First-principles data

Zr3Ni2 (space group P4/mbm)
functional: r²SCAN
average QTAIM atomic volume of Zr: 16.7 Å^3
average QTAIM atomic volume of Ni: 19.4 Å^3